DFT-r2SCAN predicts that nitrogen substituting for oxygen in amorphous indium gallium zinc oxide (In:Ga:Zn = 3:2:1) (charge +1, as N bonded to an O, with O bonded to In at 2.10 Å, In at 2.25 Å, and N bonded to Ga at 1.94 Å, Ga at 1.97 Å, In at 2.20 Å) (remark: a learned potential made the glass) has a O-N bond length of 1.490 Å, a highest harmonic wavenumber of the defect's atoms, with the host held of 838 cm-1, a Bader charge of that O of -0.87 e and a Bader charge of that N of -0.93 e.
DFT-r2SCAN predicts that nitrogen substituting for oxygen in amorphous indium gallium zinc oxide (In:Ga:Zn = 1:1:2) (charge +1, as N bonded to an O, with O bonded to In at 2.17 Å, and N bonded to Ga at 1.94 Å, Ga at 1.95 Å, Zn at 1.97 Å) (remark: a learned potential made the glass; the holes would rather be in the valence band) has a O-N bond length of 1.501 Å, a highest harmonic wavenumber of the defect's atoms, with the host held of 813 cm-1, a Bader charge of that O of -0.84 e and a Bader charge of that N of -0.96 e.
DFT-r2SCAN predicts that a substitutional nitrogen impurity (N_O) in an amorphous oxide of In and Zn in the atomic ratio 1:3 (charge +1, as N bonded to an O, with O bonded to Zn at 2.01 Å, Zn at 2.16 Å, In at 2.35 Å, and N bonded to Zn at 1.96 Å, Zn at 1.99 Å, Zn at 2.16 Å, In at 2.28 Å) (remark: a learned potential made the glass; in a larger cell the conduction band may take its electrons) has a O-N bond length of 1.608 Å, a highest harmonic wavenumber of the defect's atoms, with the host held of 657 cm-1, a Bader charge of that O of -0.87 e and a Bader charge of that N of -0.99 e.